We ran HSE06 on r²SCAN geometries on an O atom (bonded to 1 In, 2 Ga and 1 Zn; 3.17 Å from the defect) at an O vacancy holding one H (charge -1; as H on metal; the missing O was bonded to 1 In, 1 Ga and 2 Zn; nearest metals Ga at 1.7 Å, Zn at 2.0 Å, Zn at 2.4 Å, In at 3.1 Å and Ga at 3.2 Å) in am-InGaZnO4 (remark: such values missed their lab check; a learned potential made the glass; it may ionize in a larger cell; metals trap two of the electrons, and in HSE06 such forms are almost never as stable as charge +1) and found that its ¹⁷O C_Q is -2.38 MHz.